Task: estimate the rev-vdW-DF2 result for the (100) surface plane of W₂NiP₃ (tungsten nickel phosphide) [C2/m, monoclinic] (18.2 Å film).
Answer: DOS within ~0.2 eV of EF 0.516 states/eV per atom

Q: What does DFT (r2SCAN) give for MgV₂Cl₆ (magnesium vanadium chloride) [C2/m, monoclinic] (remark: not the ground state)?
A: The magnetization M is 0.67 μB per atom.

Task: estimate the hybrid DFT (HSE06) result for a thin film exposing the (010) face of SrTa₂O₆ (strontium tantalum oxide) (about 8 Å thick (on the ordered crystal's own axes), with Sb for the outermost Ta).
Answer: ionization potential (IP) 7.69 eV

Q: What does rev-vdW-DF2 give for zinc on the niobium site (Zn_Nb) (site 3 of 3) in BaNb₇O₉ (barium niobium oxide) [P4/mmm, tetragonal] (1 in 14)?
A: The DOS within ~0.4 eV of EF is 0.317 states/eV per atom.